When CoCrThYSi4 (space group Pmmn) is calculated with DFT-r2SCAN, the magnetic moment is 0.0 μB/atom. We ran r2SCAN+rVV10 on Zn2S3 (space group P-6m2) and found that its magnetic moment is 0.0 μB/atom. When ZnSbCl7 (space group C2/c) is calculated with r2SCAN+rVV10, the magnetic moment is 0.0 μB/atom. We ran DFT-r2SCAN on TlCu3Ti2S5 (space group Cmcm) and found that its magnetic moment is 0.0 μB/atom. We ran HSE06+D3 on C6O3N6 (space group P21) and found that its magnetic moment is 0.0 μB/atom. When SnCdLi2Te4 (space group Pmn21) is calculated with r2SCAN+rVV10, the magnetic moment is 0.0 μB/atom. When Sn3CrP4 (space group C2/m) is calculated with r2SCAN+rVV10, the magnetic moment is 0.0 μB/atom. We ran DFT-r2SCAN on Fe5AlH4 (space group P-3m1) and found that its magnetic moment is 0.0 μB/atom. When FeGa2Al (space group P2/m) is calculated with DFT-r2SCAN, the magnetic moment is 0.0 μB/atom. When ZrScCoO5 (space group Cc) is calculated with r2SCAN+U, the magnetic moment is 0.0 μB/atom. When Co5SiP2 (space group P4/nmm) is calculated with r2SCAN+rVV10 (remark: the magnetic order is undecided), the magnetic moment is 0.0 μB/atom. When Li2HgSnSe4 (space group Pmn21) is calculated with r2SCAN+rVV10, the magnetic moment is 0.0 μB/atom. When ZnGaCN3 (space group P-421m) is calculated with HSE06+D3, the magnetic moment is 0.0 μB/atom. We ran DFT-r2SCAN on Zn3Cu8Ti5 (space group Pm-3m) and found that its magnetic moment is 0.2 μB/atom. We ran DFT-r2SCAN on boron diselenide (BSe2) (space group Pnma) and found that its magnetic moment is 0.0 μB/atom. When beryllium molybdate (BeMoO4) (space group P-1) is calculated with r2SCAN+rVV10, the magnetic moment is 0.0 μB/atom. We ran DFT-r2SCAN on Ca2YP (space group P3m1) and found that its magnetic moment is 0.0 μB/atom. We ran r2SCAN+rVV10 on MgCN2 (space group R-3m) and found that its magnetic moment is 0.0 μB/atom. When Si3BN5 (space group R-3) is calculated with r2SCAN+rVV10, the magnetic moment is 0.0 μB/atom. When TiAl4O8 (space group R-3m) is calculated with DFT-HSE06, the magnetic moment is 0.0 μB/atom. We ran r2SCAN+rVV10 on wurtzite GeSi (space group P63mc) and found that its magnetic moment is 0.0 μB/atom. When CaCrO3 (space group Pnma) is calculated with DFT-r2SCAN, the magnetic moment is 0.0 μB/atom. When alpha-anhydrous magnesium sulfate is calculated with r2SCAN+rVV10, the magnetic moment is 0.0 μB/atom. We ran DFT-r2SCAN on NbLi8Se6 (space group R-3) and found that its magnetic moment is 0.1 μB/atom. We ran DFT-r2SCAN on Y4B (space group R-3m) and found that its magnetic moment is 0.4 μB/atom. When HfGeF8 (space group Pbcm) is calculated with r2SCAN+rVV10, the magnetic moment is 0.0 μB/atom. When CuFe(CO3)2 (space group C2) is calculated with r2SCAN+U+rVV10, the magnetic moment is 0.3 μB/atom. When OsAlO4 (space group P21/c) is calculated with DFT-r2SCAN, the magnetic moment is 0.0 μB/atom. We ran DFT-r2SCAN on Mo2ZrO6 (space group P42/mnm) and found that its magnetic moment is 0.4 μB/atom. We ran DFT-r2SCAN on Sr9Sm6Al6Tc4O35 (space group Immm) (remark: 4f moments left out) and found that its magnetic moment is 0.0 μB/atom. When NiTiGe (space group P3m1) is calculated with DFT-r2SCAN, the magnetic moment is 0.0 μB/atom. We ran HSE06+D3 on MnRuO7S (space group P-1) and found that its magnetic moment is 0.4 μB/atom.